monoclinic HfO2(001) after fluorination, with 7.6 F atoms/nm² in bridge sites, surface Hf atom (bonded to 4 O and 2 F, and to As of the adsorbate; 1.0 Å below the adsorbate-free surface's top heavy atom) beside intact adsorbed AsH3, θ = 0.95 nm⁻² | r²SCAN+rVV10 (remark: one of several forms of this termination; the surface is metastable, as it has a lower form) | Hf-O bond length (min) 1.94 angstrom | maximum bond distance r_max(Hf–O) 2.22 angstrom | Hf-F bond length (min) 2.10 angstrom | maximum bond distance r_max(Hf–F) 2.16 angstrom | length of the Hf-As bond to the adsorbed species 2.94 angstrom